{"formula": "β-Si3N4", "sg": "P63/m", "case": "+1.6% uniaxial strain along [0001], other dimensions held", "xc": "SevenNet-l3i5 (machine-learned potential)", "ΔE vs. the undeformed cell [meV per atom]": 4.094, "uniaxial stress σ (positive in tension) [GPa]": 7.596}
{"formula": "ordered K0.8Na0.2Cl", "sg": "#166", "case": "+2.4% (0001) biaxial strain, out-of-plane dimension fixed", "xc": "MACE-MPA-0 (machine-learned potential)", "ΔE vs. the undeformed cell [meV per atom]": 4.073, "average in-plane stress (tensile positive) [GPa]": 0.850}
{"formula": "La2ScAlO6", "sg": "R-3", "case": "-0.8% biaxial strain in the (0001) plane", "xc": "SCAN", "ΔE vs. the undeformed cell [meV per atom]": 2.104, "average in-plane stress (tensile positive) [GPa]": -3.256}
{"formula": "ordered Ba0.5Sr0.5TiO3", "sg": "#8", "case": "[100], [010] shear strain component = +3.6%", "xc": "MACE-MPA-0 (machine-learned potential)", "ΔE vs. the undeformed cell [meV per atom]": 1.158, "shearing stress (τ) [GPa]": 0.832}